| formula | space group | method | formation energy per atom [eV per atom] |
|---|---|---|---|
| orthorhombic Ni2Al2O5 | Pmma, No. 51 | r²SCAN+U+rVV10 | -2.42 |
| triclinic AgInO(AsO4) | P-1, No. 2 | r²SCAN+rVV10 | -1.24 |